Calculated properties

- initially bare AlN(10-10), after adsorbing 4.3 F per nm², reaction F(g) → F(surface), 0.93 nm² cell: rev-vdW-DF2//r²SCAN+rVV10 (remark: not checked against measurements; a rebuilt layer, which a real surface needn't reach) avg. reaction energy, zero to current coverage -5.21 eV
- amorphous In-Ga-O with In:Ga = 3:1, In atom (with a share of the trapped electrons; neighbours O at 2.15, 2.15, 2.16, 2.30 and 2.44 Å; nearest metal In at 3.12 Å; 4.74 Å from the defect) at interstitial H (charge -1; as a hydroxyl; nearest metals In at 2.6 Å, In at 2.6 Å, In at 3.2 Å, Ga at 3.2 Å and In at 3.3 Å): LAK ΔSCF on r²SCAN geometries (remark: not checked against measurements; a learned potential made the glass; it may ionize in a larger cell; metals trap two of the electrons, and in HSE06 such forms are almost never as stable as charge +1; without the cell's charged background, about 0.2 eV higher per unit of positive charge) In 3d core-level binding energy shift relative to the In average in the defect-free film -0.46 eV
- amorphous In-Ga-Zn oxide (In:Ga:Zn = 10:1:1), O atom (bonded to 4 In; 3.00 Å from the defect) at interstitial H (charge +1; as a hydroxyl; nearest metals In at 2.6 Å, In at 2.7 Å, In at 2.7 Å, Ga at 2.9 Å and In at 3.0 Å): HSE06 on r²SCAN geometries (remark: such values missed their lab check; a learned potential made the glass; the sign means little, as η is near 1) C_Q(¹⁷O) 2.93 MHz
- appearance of F⁺ from gaseous MoF2Cl4 under electron impact (co-products: MoFCl4 + 2 e⁻): B2GP-PLYP-D3(BJ)//ωB97X-D3(BJ) (remark: not checked against measurements) thermodynamic energy threshold E_thr at 0 K 20.44 eV
- gas-phase reaction WF6 + HOSiH2OSiH2OH → W(OSiH2OSiH2OH)F5 + HF, path: proton relay through the neighboring OH; second reactant: a molecular model of a pair of neighbouring silanols; surface modeled: silica: ωB97M-V//ωB97X-D3(BJ) (remark: not checked against measurements; the direct proton transfer may be lower) activation enthalpy ΔH‡ at 298 K for the singlet pathway from isolated reactants 46.9 kJ/mol
- Zr adatom on C49 ZrSi2(001) (Si/Zr-terminated), ideal cut: RPBE (remark: not checked against measurements; its lowest form is Zr on Si's site plus Si adatom; uses lower magnetic states in which it wasn't relaxed; this ideal face wouldn't be stable in equilibrium) E_f,eff (300 °C, stoichiometric bulk reference) 1.92 eV
- SiO2(101) surface (α-cristobalite) bearing 4.9 OH/nm² as single silanols, reaction O-H* + SiHCl3 → O-SiHCl2* + HCl (first ligand exchange), 1.63 nm² cell: transition-state theory on ωB97M-V//r²SCAN+rVV10 with a CCSD(T) cluster correction (remark: r2SCAN+rVV10 missed its lab check on barriers) common logarithm of the rate constant in s⁻¹ for the adsorbed reactant to cross the barrier at 300 °C 4.0, common logarithm of the rate constant in s⁻¹ for the adsorbed reactant to cross the barrier at 400 °C 5.1
- TiN(100) (clean surface), reaction HfCp(OMe)3 → Hf(C5H5)(OMe)2* + OMe* (HfCp(OMe)3 = (cyclopentadienyl)trimethoxohafnium), 1.16 nm² cell, gas at 10 Pa: transition-state theory on r²SCAN+rVV10 (remark: this method missed its lab check on sticking probabilities; crowded by its periodic images; the product can fall back, so it assumes a further step that takes 1 s) log10 of the site-normalized net reaction rate in s⁻¹ at 150 °C, with competing channels neglected -7.6, log10 of the site-normalized net reaction rate in s⁻¹ at 250 °C, with competing channels neglected -5.9, log10 of the site-normalized net reaction rate in s⁻¹ at 350 °C, with competing channels neglected -4.8, log10 of the site-normalized net reaction rate in s⁻¹ at 450 °C, with competing channels neglected -4.0
- InGaZnO4 in P2/m, Sn on Ga's site next to Zn on Ga's site, with its cations ordered, in its lowest form at each charge: HSE06 (remark: the supercell may bias an open shell's anisotropy; not checked against measurements) formation energy relative to the unstrained crystal at -1.5% hydrostatic volume strain, charge +1, Fermi energy at the valence band edge 219 meV, formation energy relative to the unstrained crystal at +1.5% hydrostatic volume strain, charge +1, Fermi energy at the valence band edge -215 meV, ΔE_form (-2% biaxial strain, (001) plane, q = +1, EF at VBM) 102 meV, ΔE_form (+2% biaxial strain, (001) plane, q = +1, EF at VBM) -51 meV, formation energy change ΔE_form at the VBM for defect charge +1 (uniaxial stress ∥ [100], -1% strain) 5 meV, formation energy change ΔE_form at the VBM for defect charge +1 (uniaxial stress ∥ [100], +1% strain) -5 meV
- tetragonal CuZrSiP in P4/nmm, No. 129, r2SCAN structure: PBEsol mean Fermi velocity vF 6.47 ×10⁵ m/s
- antipolar orthorhombic HfO2 (space group Pbca) in which vanadium substitutes for 6.25% of the cations and nitrogen for 3.12% of the anions, stress-free, one quasi-random Hf30V2O62N2 cell: PBEsol (remark: not checked against measurements) min(apc, bpc, cpc) 4.973 Å, intermediate pseudocubic lattice parameter 5.034 Å, longest cell edge in the pseudocubic setting 5.202 Å
- the gas-phase dissociation MoCpH(CO)2⁺ → MoCp(CO)2 + H⁺: ωB97M-V//ωB97X-D3(BJ) (remark: not checked against measurements) dissociation energy (T = 0 K) 9.13 eV
- activated complex in the gas-phase protolytic reaction between ZnCl2 and HCOOH that yields Zn(HCOO)Cl and HCl, singlet path: ωB97X-D3(BJ) imaginary frequency magnitude 118 cm-1, Hirshfeld group charge Q of the atoms originating from the first reactant 0.19 e
- the gas-phase dissociation W(CO)4(NCMe) → W(CO)3(NCMe) + CO, NCMe: acetonitrile: PBE0-D3(BJ)//ωB97X-D3(BJ) (remark: not checked against measurements) bond dissociation energy at 0 K 1.96 eV
- elementary step CH3C(CH)O* + * → CH3C(C)O* + H* on Mo(321): harmonic transition-state theory on rev-vdW-DF2 (remark: this method missed its lab check on barriers) log10(k1/s⁻¹), forward step, T = 200 °C 10.9, log10(k1/s⁻¹), forward step, T = 300 °C 11.2, log10(k1/s⁻¹), forward step, T = 400 °C 11.5, log₁₀(k_−1/s⁻¹), reverse step, per site with θ = 1 for each reacting adsorbate, T = 300 °C 3.9
- rutile cell of 8 TiO2 formula units with 2 Ti replaced with Lu and 1 O atom removed, lowest arrangement found, stress-free, space group Imm2, the ideal rutile cell's axes a ≤ b: LDA (remark: the same calculation in PBEsol on the r2SCAN+rVV10 structure missed its lab check) electronic dielectric constant along a 5.53, high-frequency dielectric constant along b 5.53, ε∞ along c 6.09
- Ge(100)-(2×1):H, one H per surface dimer atom, reaction Ge-H* + InMe3 → Ge-InMe2* + CH4 (ligand exchange on a hydrogen-ended surface), 1.28 nm² cell: HSE06-D3(BJ)//r²SCAN+rVV10 (remark: not checked against measurements) activation barrier relative to the adsorbed state 0.89 eV, TS energy vs. separated reactants 0.21 eV, energy barrier of the reverse surface reaction, from adsorbed products 2.00 eV, overall kinetic barrier for reaction and desorption (largest cumulative climb between any state and a later one) 0.89 eV
- amorphous phase of In-Ga-Zn-O with 1:1:4 cation stoichiometry, O atom (bonded to 4 Zn; 3.29 Å from the defect) at interstitial H (charge -1; as H on metal; nearest metals Zn at 1.7 Å, In at 1.9 Å, Zn at 2.5 Å, In at 2.9 Å and Zn at 3.2 Å): LAK on r²SCAN geometries (remark: such values missed their lab check; a learned potential made the glass; usually not the lowest form at this charge) C_Q(¹⁷O) -1.14 MHz
- CHCHCHCHCCCHCH dissociation into CHCHCCCHCH and C2H2 on the Si-terminated (011) surface of IrSi (lattice axes b < a < c): r²SCAN+rVV10//rev-vdW-DF2 (remark: the same calculation in rev-vdW-DF2 missed its lab check) ETS − EIS, with the adsorbed reactant as initial state 1.36 eV
- 2×1 reconstruction of the Si0.5Ge0.5 (100) surface terminated with one hydrogen per dimerized atom, PCl3 adsorbed, 1.22 nm² cell: r²SCAN+rVV10 (remark: one random arrangement of the alloy) adsorption-induced dipole moment per cell, positive if its positive end points away from the surface -0.10 e Å, zero-point energy correction to the adsorption energy 0.01 eV, adsorption entropy ΔS_ads at 250 °C and 1 bar, harmonic approximation -148 J/(mol K)
- reaction TiF4* + SiCl3* → TiF3* + SiCl3F* on Si-terminated C49-TiSi2(021) (axes a < c < b): r²SCAN+rVV10//rev-vdW-DF2 (remark: the same calculation in rev-vdW-DF2 missed its lab check; the saddle is only one stage's, and another may be higher; DFT didn't follow the whole path) energy barrier measured from the isolated adsorbed reactants 0.72 eV
- P substituting for Al at the Σ5 (210)[001] symmetric tilt grain boundary in L12 Al3Sc, 2.68 solute atoms per nm²: PBEsol + Landauer transport (remark: the same calculation in r2SCAN missed its lab check on pure metals' clean boundaries; may not be converged) excess specific resistance relative to the clean boundary 0.47 fΩ m², areal resistance 1.95 fΩ m², mean electron reflection probability 53.0 %, Landauer conductance divided by cross-sectional area 0.2717 ×10¹⁵ S/m²
- KGa in Pnma, r2SCAN structure, axes b < c < a: r²SCAN with spin–orbit coupling + Boltzmann transport with a constant relaxation time (remark: the same calculation in r2SCAN missed its lab check on Hall coefficients for a constant mean free path; the mean Hall coefficient's sign depends on the scattering that is assumed; may not be converged; so anisotropic that a polycrystal's value can lie far from the mean; numerically unsure, as it hardly conducts in one direction) ordinary RH at 295 K (H ∥ a, low-field limit, negative if electron-like) 36.0 ×10⁻¹⁰ m³/C, ordinary RH (B ∥ b, B → 0, 295 K) -29.0 ×10⁻¹⁰ m³/C, ordinary part of the weak-field Hall coefficient at 295 K for H//c (RH < 0 if electron-like) 27.9 ×10⁻¹⁰ m³/C, direction-averaged ordinary low-field Hall coefficient RH at 295 K (negative for electrons) 11.6 ×10⁻¹⁰ m³/C
- polar orthorhombic (space group No. 29) HfO2 co-substituted with Al (6.25% of cation sites) and Ce (3.12% of cation sites) plus compensating O-site vacancies (1.56% of O sites), stress-free, one quasi-random Hf29Al2CeO63 cell, uniform polarization reversal through the tetragonal structure: r²SCAN+rVV10 (remark: the tetragonal structure is distorted) volume per cation site (TS) 33.36 Å^3, computed electronic band gap (at the transition state) 2.24 eV
- Al5W in P6322, interstitial W: r2SCAN (remark: not checked against measurements; its lowest form is W on Al's site plus Al interstitial; a lower path may exist; may depend on the cell's size) ΔVm (c axis) 7.6 Å^3, Vineyard attempt frequency along c 8.9 THz, magnitude of the imaginary frequency at the saddle point along c 3.2 THz
- gaseous Zr(NEt2)2, name: bis(diethylamido)zirconium: PBE0-D3(BJ)//ωB97X-D3(BJ) (remark: not checked against measurements; a ground state's spin is unsure) IE_ad (rearranged cation structure) 4.94 eV, EA_v 0.21 eV, adiabatic electron affinity Eea 0.33 eV
- wurtzite polymorph of Al0.75Sc0.25N with P substituting for 8.33 of every 100 anions, stress-free, one quasi-random Al36Sc12P4N44 cell, uniform polarization reversal through the layered hexagonal structure: LDA (remark: not checked against measurements) ferroelectric switching barrier 170.1 meV per formula unit, energy difference between the reversed and initial states at fixed dopant positions 30.5 meV per formula unit, Psp (half the switching charge along c) 104.7 μC/cm2
- β-ZrF4(100), reaction Zr* + 4 F* + 2 NH3(g) → Zr vacancy + ZrF2(NH2)2(g) + 2 HF(g) at a top Zr atom (originally bonded to 6 F), 1.54 nm² cell: r²SCAN+rVV10 (remark: this method missed its lab check on which materials etch) overall reaction energy per atom removed 6.00 eV
- freestanding (100)-oriented ZrO2 thin film 6 cation layers thick, cut from the ferroelectric orthorhombic Pca2_1 phase, polar axis c, 1×2 cell, bare, doped with 1 Sr for Zr and 1 O vacancy per 51 Å² cell, dopants in the second cation layer: one-shot HSE06 on r²SCAN+rVV10 orbitals and geometries (remark: the same calculation in r2SCAN+rVV10 missed its lab check; includes a move of the O vacancy to the surface; the doped film is only metastable with the dopants in the middle) segregation energy from the film's middle (negative if favorable) -0.635 eV per Sr
- amorphous phase of In-Ga-Zn-O with 3:1:2 cation stoichiometry, O atom (neighbours Zn at 1.92 Å (which has 5 O), In at 2.07 Å (5 O), In at 2.10 Å (6 O)), defect-free, quenched sample 1, 1 eV broadening, energy scale calibrated to ZnO's measured peak: r²SCAN with a full core hole (remark: not checked against measurements; a learned potential made the glass) σ_peak (O K-edge absorption, 1st of 3 peaks) 0.74 Mb, O K-edge XANES peak height (absolute cross section, 2nd of 3 peaks) 0.86 Mb, photoabsorption cross-section σ at the 3rd of 3 O K-edge peaks 0.49 Mb
- amorphous Si3N4 with 4.3 NH2 and 4.3 NH per nm², reaction Ru(tmm)(CO)3 → Ru(tmm)(CO)2* + CO (Ru(tmm)(CO)3 = tricarbonyl(trimethylenemethane)ruthenium) at a full inhibitor layer of butanal (bound by butanal → C4H8O*; 0.9 per nm²), 1.16 nm² cell, gas at 10 Pa: transition-state theory on HSE06-D3(BJ)//r²SCAN+rVV10 (remark: not checked against measurements; its edge-sharing tetrahedra may be unusually reactive; one patch of a glass that a learned potential made; the slab has a lower form; with estimated vibrations) Arrhenius activation energy for desorption of the gaseous product at 250 °C 0.31 eV, 250 °C desorption rate constant of the gaseous product, as log10(k/s⁻¹) 11.3
- monoclinic gallium(III) oxide, interstitial H (H_i), charge +1, Cs symmetry, local vibrational mode: the 2nd highest of 3, a bend or wag of H across its bond to O: r2SCAN harmonic frequency 1395 cm-1, harmonic frequency with the defect's H replaced by D 1008 cm-1, ¹⁸O-labelled mode wavenumber in the harmonic approximation (label replacing one ¹⁶O at 1.06 Å from the H of the defect) 1393 cm-1